Crystal	Symmetry	Case	Method	Cleaving energy [J/m²]
Al₃B₅N₅P₃	Cm, monoclinic	nanosheet, 1L	r2SCAN+D3(BJ)-ATM	0.32